CrCs3S3 (Cmce) / r²SCAN+rVV10 / dNN(Cr–S) 2.26 angstrom / dNN(Cs–S) 3.40 angstrom
GaHfAu2 (I4/mmm) / DFT-r2SCAN / dNN(Au–Ga) 2.89 angstrom / dNN(Au–Hf) 2.89 angstrom
Cu3K2RbSb2 (R-3m) / r²SCAN+rVV10 / dNN(Cu–Sb) 2.51 angstrom / dNN(K–Sb) 3.45 angstrom / dNN(Rb–K) 3.89 angstrom
ZnCoY3 (P-1) / DFT-r2SCAN / distance between nearest cobalt atoms 2.22 angstrom / distance between nearest zinc atoms 2.57 angstrom / dNN(Y–Co) 2.77 angstrom